First-principles data

HSE06 hybrid DFT run on CoPd2Sb8 [P-1, triclinic] finished: calculated band gap Eg = 0.0 eV
r2SCAN+rVV10 run on VSn2PtSe8 [P3m1], -1.6% uniaxial strain along [0001] finished: magnetic moment = 0.1 μ_B/atom
r2SCAN+SOC run on Sc6Co3AsP2 [C2, monoclinic] finished: electronic DOS in a window of about ±0.4 eV centered on the Fermi energy = 0.657 states/eV per atom
DFT-LDA run on MgLa2SiSe6 [R-3, rhombohedral] finished: atomic volume = 23 Å³/atom
HSE06+D3 run on dichlorodifluoromethane (CCl2F2) [Fdd2, orthorhombic], under 4 GPa pressure (remark: doubtful) finished: electron band mass = 2.17 mₑ
DFT (PBEsol) run on SFMO (Sr2FeMoO6) [I4/m, tetragonal] finished: electronic DOS in a window of about ±0.2 eV centered on the Fermi energy = 0.183 states/eV per atom, spin polarization near the Fermi level = -99.68 %, maximum local spin moment = 3.687 μ_B
HSE06+D3(BJ) run on C6H6Br2As2O [P-1, triclinic] finished: calculated lowest direct band-gap energy E_dir = 1.482 eV, hole effective mass (harmonic mean over directions) = 1.355 mₑ
DFT (PBEsol) run on Ag2FeSe2O6 [R-3m, rhombohedral] (remark: not the ground state) finished: c44 = -7.54 GPa, maximum local spin moment = 3.493 μ_B
r2SCAN meta-GGA run on La4Li4SiGe3 [C2] (remark: without LO-TO splitting) finished: highest Γ-point phonon frequency = 481 cm^-1
HSE06 hybrid DFT run on Pb4Mg2Se5Te [P-3m1, trigonal] finished: elastic Debye temperature θD = 222.5 K
r2SCAN meta-GGA run on Mn2FeNi6 [C2/m] finished: calculated band gap Eg = 0.0 eV
r2SCAN meta-GGA run on Mn2AlPt [P4/mmm] (remark: not the ground state) finished: electronic DOS in a window of about ±0.2 eV centered on the Fermi energy = 0.329 states/eV per atom, avg. Fermi velocity vF = 5.229 10⁵ m/s, spin polarization near the Fermi level = -38.60 %, arithmetic mean of the Voigt and Reuss shear moduli = 74.77 GPa, E_Hill = 192.0 GPa, c11 = 198.6 GPa